formula & space group & case & theory & electron work function [eV] \\
\hline
tetragonal Ti$_{2}$ZnAl & #123 & (110) slab & r²SCAN & 4.0 \\
hexagonal LuCo$_{3}$Be$_{2}$ & #191 & (11$\bar{2}$1) slab & GGA-PBEsol & 4.2 \\